Computed values

r2SCAN meta-GGA gives Sc4Ag3Al in R-3m a shortest Sc–Ag distance of 2.89 angstrom and a shortest Sc–Al distance of 2.96 angstrom. r2SCAN meta-GGA gives Ba8IrPdAu2 in P2/m a shortest Ba–Ir distance of 3.05 angstrom, a shortest Ba–Pd distance of 3.16 angstrom and a shortest Ba–Au distance of 3.26 angstrom. r2SCAN meta-GGA gives Ni5GaSe8 in F-43m a shortest Ni–Se distance of 2.35 angstrom and a shortest Ga–Se distance of 2.41 angstrom. r2SCAN meta-GGA predicts that FeAl in Cm has a nearest-neighbour Fe–Fe distance of 2.43 angstrom and a shortest Fe–Al distance of 2.51 angstrom. r2SCAN meta-GGA gives Pt6Bi2P in C2/m a shortest Pt–P distance of 2.38 angstrom and a shortest Pt–Bi distance of 2.94 angstrom. r2SCAN+rVV10 predicts that C2H7ClN4O4S in P-1 has a shortest H–N distance of 1.01 angstrom, a shortest C–N distance of 1.31 angstrom, a shortest O–Cl distance of 1.43 angstrom and a shortest C–S distance of 1.68 angstrom. r2SCAN meta-GGA gives Mg2Cu3Zn in P63/mmc a nearest-neighbour Cu–Cu distance of 2.44 angstrom, a shortest Cu–Zn distance of 2.48 angstrom and a shortest Mg–Cu distance of 2.86 angstrom. r2SCAN meta-GGA predicts that Cu2GaTeS2 in Cc has a shortest Cu–S distance of 2.28 angstrom, a shortest Ga–S distance of 2.28 angstrom and a shortest Cu–Te distance of 2.57 angstrom. r2SCAN meta-GGA gives SrRhIrGa2 in I-4m2 a shortest Ir–Ga distance of 2.46 angstrom, a shortest Rh–Ga distance of 2.46 angstrom and a shortest Sr–Rh distance of 3.34 angstrom. r2SCAN meta-GGA predicts that Au2SbAs in R-3m has a shortest Au–As distance of 2.70 angstrom and a shortest Au–Sb distance of 2.84 angstrom. r2SCAN+rVV10 gives TlAuBr2 in C2/m a shortest Au–Br distance of 2.42 angstrom and a shortest Tl–Br distance of 3.36 angstrom. r2SCAN meta-GGA gives Sc12ZrAl3 in P4/mmm a nearest-neighbour Sc–Sc distance of 3.09 angstrom, a shortest Sc–Al distance of 3.12 angstrom and a shortest Sc–Zr distance of 3.17 angstrom. r2SCAN meta-GGA predicts that Hf2ZrNi3PdAs4 in Pm has a shortest Ni–As distance of 2.34 angstrom, a shortest Pd–As distance of 2.50 angstrom, a shortest Zr–As distance of 2.61 angstrom and a shortest Hf–As distance of 2.72 angstrom. r2SCAN meta-GGA gives Sc2Se3 in C2/c a shortest Sc–Se distance of 2.66 angstrom. r2SCAN meta-GGA predicts that MnRuRhSn in F-43m has a shortest Mn–Rh distance of 2.70 angstrom, a shortest Mn–Ru distance of 2.70 angstrom and a shortest Ru–Sn distance of 2.70 angstrom. r2SCAN meta-GGA predicts that La4PdS7 in C2/m has a shortest Pd–S distance of 2.35 angstrom and a shortest La–S distance of 2.75 angstrom. r2SCAN meta-GGA gives K3TmNb2O8 in P-3m1 a shortest Nb–O distance of 1.79 angstrom, a shortest Tm–O distance of 2.21 angstrom and a shortest K–O distance of 2.49 angstrom. r2SCAN+U gives Ag2PbNpI8 in P-1 a shortest Ag–I distance of 2.78 angstrom, a shortest Np–I distance of 2.98 angstrom and a shortest Pb–I distance of 3.22 angstrom. r2SCAN meta-GGA predicts that BaPdAuSn2 in P4/nmm has a shortest Pd–Sn distance of 2.68 angstrom, a shortest Au–Sn distance of 2.79 angstrom and a shortest Ba–Pd distance of 3.60 angstrom. r2SCAN+rVV10 gives Zn3In2Se6 in P3m1 a shortest Zn–Se distance of 2.37 angstrom and a shortest In–Se distance of 2.59 angstrom. r2SCAN meta-GGA predicts that Zr2NbB6 in P6/mmm has a nearest-neighbour B–B distance of 1.82 angstrom, a shortest Nb–B distance of 2.46 angstrom and a shortest Zr–B distance of 2.53 angstrom. r2SCAN meta-GGA gives Nd4Os6O19 in I23 a shortest Os–O distance of 1.95 angstrom and a shortest Nd–O distance of 2.45 angstrom. r2SCAN+U gives Fe2OF3 in Imma a shortest Fe–O distance of 1.91 angstrom and a shortest Fe–F distance of 2.00 angstrom. r2SCAN+rVV10 predicts that C16H13FO3S in P-1 has a shortest C–H distance of 1.08 angstrom, a shortest C–F distance of 1.36 angstrom, a shortest C–O distance of 1.36 angstrom, a nearest-neighbour C–C distance of 1.37 angstrom and a shortest O–S distance of 1.44 angstrom.